Calculated properties

a-SiO2 with a surface OH coverage of 4.1 per nm², reaction [C4H9O3P]H* + Hf(OtBu)4 → [C4H9O3P]Hf(OtBu)3* + tBuOH (Hf(OtBu)4 = tetrakis(tert-butoxo)hafnium) at a full inhibitor layer of butylphosphonic acid (bound by BuPO3H2 + OH* → PC4H10O3* + H2O; 3.4 per nm²), lateral cell area: 1.45 nm²; r2SCAN+rVV10 (remark: not checked against measurements; one patch of a glass that a learned potential made; the slab has a lower form; the top may be a constrained point on the way into the layer); ΔETS (vs. separated reactants): -0.69 eV